Relaxed structures from a DFT study of CH3 adsorbed on Mo(321) precovered with 9.0 CO per nm²

They can include metastable forms and reference structures, such as a clean host or a free molecule. Learned potentials proposed many of the starting structures, and made any amorphous part.

A slab (C11H3Mo66O10), relaxed in rev-vdW-DF2 with the first 30 atoms held:
90
Lattice="9.9571 0 0 -1.9914 11.1768 0 0 0 25" pbc="T T F"
Mo 0 0 6
Mo 7.966 1.863 6
Mo 5.974 3.726 6
Mo 3.983 5.588 6
Mo 1.991 7.451 6
Mo 0 9.314 6
Mo 2.987 0.532 6.841
Mo 0.996 2.395 6.841
Mo 8.961 4.258 6.841
Mo 6.97 6.121 6.841
Mo 4.978 7.983 6.841
Mo 2.987 9.846 6.841
Mo 5.974 1.065 7.683
Mo 3.983 2.927 7.683
Mo 1.991 4.79 7.683
Mo 0 6.653 7.683
Mo 7.966 8.516 7.683
Mo 5.974 10.379 7.683
Mo 8.961 1.597 8.525
Mo 6.97 3.46 8.525
Mo 4.978 5.322 8.525
Mo 2.987 7.185 8.525
Mo 0.996 9.048 8.525
Mo -0.996 10.911 8.525
Mo 3.983 0.266 9.366
Mo 1.991 2.129 9.366
Mo 0 3.992 9.366
Mo 7.966 5.854 9.366
Mo 5.974 7.717 9.366
Mo 3.983 9.58 9.366
Mo 6.962 0.805 10.191
Mo 4.963 2.657 10.204
Mo 2.983 4.511 10.173
Mo 1.018 6.388 10.185
Mo -0.978 8.237 10.196
Mo 6.974 10.098 10.192
Mo 5.986 5.036 11.026
Mo 2.026 8.778 11.049
Mo 0.051 10.63 11.035
Mo 0.047 1.301 11.07
Mo 7.992 3.183 11.09
Mo 4.02 6.92 11.07
Mo 1.005 3.733 11.839
Mo 3.013 1.866 11.933
Mo -0.967 5.57 11.914
Mo 6.976 7.393 11.916
Mo 5.001 9.302 11.877
Mo 3.016 11.157 11.933
Mo 8.009 0.454 12.701
Mo 5.978 2.348 12.705
Mo 4.044 4.288 12.739
Mo 2.083 5.998 12.685
Mo 0.106 7.872 12.679
Mo 8.043 9.732 12.689
Mo 8.872 2.865 13.545
Mo 0.913 0.974 13.555
Mo 5.067 6.674 13.589
Mo 2.997 8.454 13.637
Mo 7.027 4.762 13.703
Mo 0.957 10.396 13.675
Mo 1.705 3.431 14.332
Mo 5.94 9.144 14.276
C 7.26 1.744 14.388
C 1.538 7.129 14.446
Mo 7.881 7.375 14.393
C -0.548 9.017 14.441
C 7.298 10.98 14.43
Mo 3.922 11.153 14.411
Mo 3.869 1.956 14.516
C 5.228 3.781 14.452
Mo -0.061 5.477 14.474
C 2.941 0.118 15.426
C 7.985 4.838 15.421
C 3.231 9.261 15.429
O 6.903 1.374 15.569
O 4.951 3.288 15.622
O 1.053 6.832 15.593
O -0.97 8.713 15.603
O 6.932 10.554 15.573
C 0.597 2.501 15.762
C 5.87 7.412 15.801
C 2.471 4.461 15.918
H 5.103 6.605 15.915
H 6.781 7 16.309
O 3.145 0.762 16.426
O 8.747 5.027 16.371
O 3.445 9.898 16.428
H 5.532 8.222 16.481
O 0.052 2.081 16.703
O 2.895 4.991 16.849

A slab (C11H3Mo66O10), relaxed in rev-vdW-DF2 with the first 30 atoms held:
90
Lattice="9.9571 0 0 -1.9914 11.1768 0 0 0 25" pbc="T T F"
Mo 0 0 6
Mo 7.966 1.863 6
Mo 5.974 3.726 6
Mo 3.983 5.588 6
Mo 1.991 7.451 6
Mo 0 9.314 6
Mo 2.987 0.532 6.841
Mo 0.996 2.395 6.841
Mo 8.961 4.258 6.841
Mo 6.97 6.121 6.841
Mo 4.978 7.983 6.841
Mo 2.987 9.846 6.841
Mo 5.974 1.065 7.683
Mo 3.983 2.927 7.683
Mo 1.991 4.79 7.683
Mo 0 6.653 7.683
Mo 7.966 8.516 7.683
Mo 5.974 10.379 7.683
Mo 8.961 1.597 8.525
Mo 6.97 3.46 8.525
Mo 4.978 5.322 8.525
Mo 2.987 7.185 8.525
Mo 0.996 9.048 8.525
Mo -0.996 10.911 8.525
Mo 3.983 0.266 9.366
Mo 1.991 2.129 9.366
Mo 0 3.992 9.366
Mo 7.966 5.854 9.366
Mo 5.974 7.717 9.366
Mo 3.983 9.58 9.366
Mo 6.969 0.794 10.205
Mo 4.976 2.649 10.167
Mo 3.002 4.513 10.172
Mo 1.014 6.377 10.189
Mo -0.997 8.237 10.204
Mo 6.974 10.118 10.202
Mo 7.987 3.168 11.008
Mo 2.04 8.786 11.046
Mo 0.015 1.315 11.063
Mo 6.006 5.067 11.075
Mo 4.031 6.913 11.07
Mo 0.04 10.626 11.067
Mo 2.996 1.835 11.863
Mo 0.997 3.704 11.903
Mo -0.99 5.554 11.94
Mo 6.986 7.466 11.89
Mo 5.033 9.298 11.939
Mo 3.024 11.163 11.906
Mo 2.069 6.035 12.627
Mo 7.982 0.496 12.726
Mo 6 2.405 12.695
Mo 4.009 4.149 12.698
Mo 0.127 7.888 12.698
Mo 8.044 9.782 12.764
Mo 6.988 4.793 13.478
Mo 0.923 1.074 13.588
Mo 0.937 10.363 13.582
Mo 8.926 2.913 13.685
Mo 4.949 6.595 13.7
Mo 2.986 8.549 13.67
Mo 3.769 1.581 14.232
Mo 1.962 3.558 14.312
C 7.153 1.935 14.439
C 1.501 7.215 14.391
Mo 7.932 7.294 14.449
C -0.693 9.009 14.408
Mo 5.921 9.321 14.433
C 7.316 11.104 14.444
Mo 5.823 0.12 14.514
Mo 0.063 5.543 14.493
C 3.659 5.136 14.576
O -0.042 9.684 15.313
C 4.787 7.619 15.39
C 2.769 9.538 15.36
C 9.273 3.7 15.456
C 6.913 5.791 15.5
O 6.79 1.537 15.625
O 1.135 6.89 15.589
O 6.888 10.743 15.606
O 3.112 4.834 15.665
C 2.026 1.718 15.783
H 1.216 0.959 15.895
H 2.902 1.218 16.279
O -0.43 4.39 16.426
C 7.897 7.966 16.355
O 5.006 8.238 16.4
O 2.914 10.173 16.378
H 1.75 2.542 16.476
O 6.564 5.199 16.464
O 7.961 8.285 17.458

A slab (C11H3Mo66O10), relaxed in rev-vdW-DF2 with the first 30 atoms held:
90
Lattice="9.9571 0 0 -1.9914 11.1768 0 0 0 25" pbc="T T F"
Mo 0 0 6
Mo 7.966 1.863 6
Mo 5.974 3.726 6
Mo 3.983 5.588 6
Mo 1.991 7.451 6
Mo 0 9.314 6
Mo 2.987 0.532 6.841
Mo 0.996 2.395 6.841
Mo 8.961 4.258 6.841
Mo 6.97 6.121 6.841
Mo 4.978 7.983 6.841
Mo 2.987 9.846 6.841
Mo 5.974 1.065 7.683
Mo 3.983 2.927 7.683
Mo 1.991 4.79 7.683
Mo 0 6.653 7.683
Mo 7.966 8.516 7.683
Mo 5.974 10.379 7.683
Mo 8.961 1.597 8.525
Mo 6.97 3.46 8.525
Mo 4.978 5.322 8.525
Mo 2.987 7.185 8.525
Mo 0.996 9.048 8.525
Mo -0.996 10.911 8.525
Mo 3.983 0.266 9.366
Mo 1.991 2.129 9.366
Mo 0 3.992 9.366
Mo 7.966 5.854 9.366
Mo 5.974 7.717 9.366
Mo 3.983 9.58 9.366
Mo 6.967 0.803 10.2
Mo 4.97 2.654 10.172
Mo 2.995 4.516 10.17
Mo 1.015 6.374 10.199
Mo -0.985 8.229 10.204
Mo 6.974 10.115 10.207
Mo 7.985 3.176 10.997
Mo 2.039 8.777 11.036
Mo 0.025 1.325 11.074
Mo 6.009 5.077 11.083
Mo 4.017 6.909 11.066
Mo 0.051 10.635 11.066
Mo 2.999 1.847 11.887
Mo 1.03 3.697 11.909
Mo 8.957 5.561 11.947
Mo 6.996 7.452 11.891
Mo 5.029 9.297 11.91
Mo 3.033 11.158 11.904
Mo 7.987 0.513 12.717
Mo 6 2.414 12.681
Mo 4.002 4.179 12.697
Mo 2.012 6.035 12.689
Mo 0.091 7.94 12.684
Mo 8.04 9.78 12.743
Mo 6.983 4.817 13.502
Mo 0.912 1.035 13.599
Mo 8.933 2.933 13.639
Mo 0.99 10.337 13.575
Mo 4.99 6.611 13.694
Mo 3.038 8.538 13.664
Mo 3.781 1.55 14.241
Mo 5.955 9.244 14.315
C 7.163 2.007 14.429
Mo 0.106 5.54 14.436
C 7.267 11.062 14.423
Mo 5.874 0.144 14.514
Mo 1.896 3.51 14.454
C 1.715 7.161 14.532
Mo 7.943 7.353 14.489
C -0.586 8.897 14.541
C 3.919 4.938 14.622
C -0.232 3.496 15.318
C 3.074 9.47 15.395
O 0.029 9.663 15.36
O 6.804 1.602 15.612
C 7.662 5.695 15.649
C 4.804 7.111 15.637
O 6.828 10.705 15.582
O 3.424 4.527 15.691
O 1.217 6.894 15.655
C 2.108 1.58 15.831
H 1.276 0.837 15.892
H 2.988 0.988 16.212
O 0.456 4.117 16.174
C 7.652 8.113 16.332
O 3.245 10.116 16.408
H 1.912 2.305 16.642
O 7.396 4.984 16.554
O 4.682 7.232 16.787
O 7.591 8.451 17.432

A slab (C11H3Mo66O10), relaxed in rev-vdW-DF2 with the first 30 atoms held:
90
Lattice="9.9571 0 0 -1.9914 11.1768 0 0 0 25" pbc="T T F"
Mo 0 0 6
Mo 7.966 1.863 6
Mo 5.974 3.726 6
Mo 3.983 5.588 6
Mo 1.991 7.451 6
Mo 0 9.314 6
Mo 2.987 0.532 6.841
Mo 0.996 2.395 6.841
Mo 8.961 4.258 6.841
Mo 6.97 6.121 6.841
Mo 4.978 7.983 6.841
Mo 2.987 9.846 6.841
Mo 5.974 1.065 7.683
Mo 3.983 2.927 7.683
Mo 1.991 4.79 7.683
Mo 0 6.653 7.683
Mo 7.966 8.516 7.683
Mo 5.974 10.379 7.683
Mo 8.961 1.597 8.525
Mo 6.97 3.46 8.525
Mo 4.978 5.322 8.525
Mo 2.987 7.185 8.525
Mo 0.996 9.048 8.525
Mo -0.996 10.911 8.525
Mo 3.983 0.266 9.366
Mo 1.991 2.129 9.366
Mo 0 3.992 9.366
Mo 7.966 5.854 9.366
Mo 5.974 7.717 9.366
Mo 3.983 9.58 9.366
Mo 6.987 0.799 10.192
Mo 4.996 2.636 10.2
Mo 2.987 4.514 10.193
Mo 0.981 6.399 10.203
Mo -1.001 8.258 10.204
Mo 6.97 10.106 10.189
Mo 8.007 3.18 11.04
Mo 0.008 10.634 11.012
Mo 0.036 1.323 11.105
Mo 6.021 5.033 11.054
Mo 4.021 6.911 11.052
Mo 2.018 8.771 11.077
Mo 7.001 7.44 11.824
Mo 2.987 1.839 11.915
Mo 1.013 3.744 11.893
Mo -0.945 5.583 11.926
Mo 5.001 9.294 11.915
Mo 2.992 11.148 11.914
Mo 7.961 0.449 12.689
Mo 5.964 2.31 12.723
Mo 4.027 4.208 12.659
Mo 2.031 6.062 12.687
Mo 0.02 7.99 12.743
Mo 8.008 9.796 12.847
Mo 1.053 1.104 13.497
Mo 6.916 4.704 13.545
Mo 4.903 6.632 13.518
Mo 1.052 10.439 13.549
Mo 2.913 8.443 13.57
Mo 8.988 2.918 13.678
Mo 5.734 9.004 14.322
Mo 2.065 3.582 14.376
Mo 7.733 7.086 14.363
C 1.242 7.387 14.406
Mo 4.052 1.796 14.457
C 3.384 5.505 14.471
Mo -0.09 5.649 14.536
Mo 3.999 10.938 14.509
C 7.806 1.399 14.585
C 5.655 3.506 14.633
C 8.021 10.476 14.739
C 1.785 10.883 15.304
C 9.094 3.765 15.453
O 2.978 5.081 15.597
O 1.014 6.995 15.623
O 7.276 1.088 15.668
O 5.101 3.187 15.704
C 6.482 6.212 15.699
O -1.918 10.914 15.839
C 1.872 2.376 16.009
O 4.482 0.366 16.134
C 8.323 7.943 16.122
C 4.851 9.508 16.285
O -0.698 4.453 16.433
H 4.81 8.413 16.479
O 5.917 5.853 16.662
H 3.942 9.892 16.774
H 5.714 9.957 16.808
O 1.796 1.823 17.026
O -1.357 8.344 17.166

A slab (C11H3Mo66O10), relaxed in rev-vdW-DF2 with the first 30 atoms held:
90
Lattice="9.9571 0 0 -1.9914 11.1768 0 0 0 25" pbc="T T F"
Mo 0 0 6
Mo 7.966 1.863 6
Mo 5.974 3.726 6
Mo 3.983 5.588 6
Mo 1.991 7.451 6
Mo 0 9.314 6
Mo 2.987 0.532 6.841
Mo 0.996 2.395 6.841
Mo 8.961 4.258 6.841
Mo 6.97 6.121 6.841
Mo 4.978 7.983 6.841
Mo 2.987 9.846 6.841
Mo 5.974 1.065 7.683
Mo 3.983 2.927 7.683
Mo 1.991 4.79 7.683
Mo 0 6.653 7.683
Mo 7.966 8.516 7.683
Mo 5.974 10.379 7.683
Mo 8.961 1.597 8.525
Mo 6.97 3.46 8.525
Mo 4.978 5.322 8.525
Mo 2.987 7.185 8.525
Mo 0.996 9.048 8.525
Mo -0.996 10.911 8.525
Mo 3.983 0.266 9.366
Mo 1.991 2.129 9.366
Mo 0 3.992 9.366
Mo 7.966 5.854 9.366
Mo 5.974 7.717 9.366
Mo 3.983 9.58 9.366
Mo 6.972 0.797 10.197
Mo 4.965 2.654 10.169
Mo 2.988 4.523 10.175
Mo 1.007 6.376 10.198
Mo -0.982 8.225 10.193
Mo 6.977 10.107 10.211
Mo 7.982 3.182 11.01
Mo 2.05 8.772 11.037
Mo 0.028 1.324 11.07
Mo 6 5.075 11.055
Mo 4.012 6.911 11.074
Mo 0.056 10.641 11.062
Mo 3 1.853 11.885
Mo 1.028 3.696 11.919
Mo -0.985 5.546 11.939
Mo 6.995 7.409 11.877
Mo 5.033 9.291 11.927
Mo 3.036 11.157 11.91
Mo 8.001 0.521 12.723
Mo 5.995 2.409 12.663
Mo 3.995 4.186 12.699
Mo 1.987 6.056 12.704
Mo 0.08 7.969 12.675
Mo 8.026 9.775 12.706
Mo 0.93 1.011 13.602
Mo 7.005 4.731 13.621
Mo 0.985 10.325 13.575
Mo 8.968 2.927 13.66
Mo 5.014 6.607 13.682
Mo 3.028 8.539 13.678
Mo 3.79 1.559 14.226
Mo 6.014 9.229 14.307
C 7.144 2.081 14.429
Mo 1.901 3.496 14.442
Mo 8.063 7.268 14.356
C 7.308 11.047 14.429
Mo 5.903 0.119 14.494
Mo 0.05 5.557 14.522
C 3.854 4.94 14.61
C 1.776 7.105 14.564
C -0.574 8.855 14.615
C -0.241 3.507 15.351
C 2.989 9.51 15.386
O 0.006 9.643 15.409
O 6.781 1.62 15.591
C 6.792 5.034 15.624
C 4.797 7.244 15.579
O 6.868 10.659 15.585
O 3.398 4.567 15.705
O 1.273 6.84 15.686
C 2.104 1.588 15.819
H 1.287 0.83 15.89
H 2.998 1.018 16.202
O 0.383 4.157 16.233
C 7.809 7.758 16.313
O 3.173 10.149 16.401
H 1.894 2.317 16.622
O 4.7 7.431 16.727
O 6.644 4.936 16.772
O 7.771 8.03 17.431

A slab (C11H3Mo66O10), relaxed in rev-vdW-DF2 with the first 30 atoms held:
90
Lattice="9.9571 0 0 -1.9914 11.1768 0 0 0 25" pbc="T T F"
Mo 0 0 6
Mo 7.966 1.863 6
Mo 5.974 3.726 6
Mo 3.983 5.588 6
Mo 1.991 7.451 6
Mo 0 9.314 6
Mo 2.987 0.532 6.841
Mo 0.996 2.395 6.841
Mo 8.961 4.258 6.841
Mo 6.97 6.121 6.841
Mo 4.978 7.983 6.841
Mo 2.987 9.846 6.841
Mo 5.974 1.065 7.683
Mo 3.983 2.927 7.683
Mo 1.991 4.79 7.683
Mo 0 6.653 7.683
Mo 7.966 8.516 7.683
Mo 5.974 10.379 7.683
Mo 8.961 1.597 8.525
Mo 6.97 3.46 8.525
Mo 4.978 5.322 8.525
Mo 2.987 7.185 8.525
Mo 0.996 9.048 8.525
Mo -0.996 10.911 8.525
Mo 3.983 0.266 9.366
Mo 1.991 2.129 9.366
Mo 0 3.992 9.366
Mo 7.966 5.854 9.366
Mo 5.974 7.717 9.366
Mo 3.983 9.58 9.366
Mo 6.981 0.791 10.191
Mo 4.974 2.648 10.193
Mo 2.988 4.528 10.207
Mo 0.989 6.393 10.2
Mo -1.007 8.228 10.177
Mo 6.99 10.114 10.193
Mo 7.99 3.2 11.019
Mo 1.997 8.76 11.01
Mo 0.049 10.65 11.03
Mo 0.048 1.344 11.076
Mo 6.019 5.05 11.076
Mo 4.012 6.915 11.072
Mo 2.995 1.844 11.925
Mo 1.023 3.726 11.884
Mo 6.976 7.435 11.862
Mo 5.027 9.29 11.876
Mo 3.029 11.147 11.924
Mo -0.976 5.585 11.958
Mo 8.012 0.486 12.693
Mo 6.053 2.364 12.672
Mo 4.005 4.2 12.704
Mo 0.024 8.035 12.716
Mo 8.042 9.786 12.674
Mo 2 6.105 12.76
Mo 0.944 0.937 13.587
Mo 8.999 3.021 13.638
Mo 6.857 4.775 13.61
Mo 4.85 6.576 13.602
Mo 3.056 8.583 13.623
Mo 1.035 10.364 13.595
Mo 3.962 1.713 14.322
Mo 5.991 9.17 14.299
C 7.482 1.817 14.423
Mo 1.927 3.543 14.401
Mo 7.82 7.201 14.383
Mo 6.042 0.051 14.472
C 5.244 3.338 14.505
C 3.161 5.314 14.471
Mo 0.097 5.734 14.517
C 1.3 7.697 14.461
C 7.309 10.809 14.505
C -0.142 3.636 15.291
C 3.949 9.106 15.281
O 9.891 0.359 15.373
O 5.838 4.051 15.365
O 3.844 5.939 15.363
C 0.79 10.823 15.549
O 7.09 1.442 15.586
O 1.029 7.22 15.629
C 8.036 8.478 15.948
C 7.652 6.001 16.004
C 3.049 2.716 16.21
O 0.492 4.292 16.177
O 4.558 9.765 16.167
H 3.912 2.035 16.452
H 3.359 3.68 16.642
O 0.655 10.856 16.706
H 2.197 2.291 16.764
O 8.235 9.059 16.929
O 7.573 5.472 17.033

A slab (C10Mo66O10), relaxed in rev-vdW-DF2 with the first 30 atoms held:
86
Lattice="9.9571 0 0 -1.9914 11.1768 0 0 0 25" pbc="T T F"
Mo 0 0 6
Mo 7.966 1.863 6
Mo 5.974 3.726 6
Mo 3.983 5.588 6
Mo 1.991 7.451 6
Mo 0 9.314 6
Mo 2.987 0.532 6.841
Mo 0.996 2.395 6.841
Mo 8.961 4.258 6.841
Mo 6.97 6.121 6.841
Mo 4.978 7.983 6.841
Mo 2.987 9.846 6.841
Mo 5.974 1.065 7.683
Mo 3.983 2.927 7.683
Mo 1.991 4.79 7.683
Mo 0 6.653 7.683
Mo 7.966 8.516 7.683
Mo 5.974 10.379 7.683
Mo 8.961 1.597 8.525
Mo 6.97 3.46 8.525
Mo 4.978 5.322 8.525
Mo 2.987 7.185 8.525
Mo 0.996 9.048 8.525
Mo -0.996 10.911 8.525
Mo 3.983 0.266 9.366
Mo 1.991 2.129 9.366
Mo 0 3.992 9.366
Mo 7.966 5.854 9.366
Mo 5.974 7.717 9.366
Mo 3.983 9.58 9.366
Mo 6.964 0.801 10.2
Mo 4.962 2.659 10.202
Mo 2.977 4.517 10.176
Mo 1.013 6.392 10.183
Mo -0.981 8.232 10.203
Mo 6.978 10.095 10.194
Mo 5.984 5.028 11.011
Mo 0.043 10.634 11.034
Mo 0.046 1.313 11.062
Mo 7.993 3.182 11.085
Mo 4.017 6.929 11.089
Mo 2.015 8.784 11.056
Mo 1.005 3.729 11.842
Mo 3.024 1.871 11.926
Mo -0.977 5.558 11.912
Mo 6.975 7.388 11.929
Mo 5.005 9.314 11.877
Mo 3.021 11.152 11.941
Mo 8.013 0.45 12.694
Mo 5.993 2.342 12.709
Mo 4.008 4.273 12.731
Mo 2.024 6.028 12.693
Mo 0.021 7.897 12.699
Mo 8.019 9.771 12.677
Mo 5.004 6.679 13.486
Mo 0.926 0.987 13.565
Mo 8.867 2.878 13.55
Mo 6.942 4.806 13.669
Mo 3.042 8.462 13.686
Mo 0.994 10.402 13.674
Mo 1.689 3.434 14.349
Mo 6.012 9.114 14.273
C 7.284 1.738 14.394
C 5.228 3.742 14.421
Mo -0.104 5.417 14.443
Mo 3.942 11.168 14.426
Mo 3.898 1.943 14.5
C 1.682 7.093 14.527
Mo 7.941 7.431 14.516
C -0.409 9.053 14.506
C 7.438 11.029 14.522
C 3.069 0.085 15.442
C 7.756 5.303 15.352
C 3.516 9.193 15.461
O 6.937 1.376 15.582
O 4.959 3.276 15.607
O 1.107 6.767 15.593
O -0.885 8.769 15.646
O 6.924 10.574 15.578
C 0.618 2.492 15.801
C 2.486 4.431 15.945
O 8.461 5.916 16.201
O 3.272 0.74 16.435
O 3.74 9.834 16.457
O 0.074 2.091 16.751
O 2.911 4.941 16.886
